Computed values

A15 AuTa₃, lutetium substituting for gold, 1 of 8 replaced by PBEsol => ΔE_sub 1.40 eV
YAgZrS4 in Imma, I substituting for S (next to 1 Ag, 2 Y and 1 Zr), 1 in 16 by PBEsol => ΔE_sub 0.61 eV
hexagonal Ta₂N in P3̄1m, phosphorus substituting for nitrogen (site 2 of 2), 1 of 9 replaced by r2SCAN+SOC => ΔE_sub 3.04 eV
MAX-phase GaTa₂C, germanium substituting for gallium, 1 of 8 replaced by r2SCAN+SOC (remark: doubtful: it includes the strain energy of another functional's geometry) => ΔE_sub 0.39 eV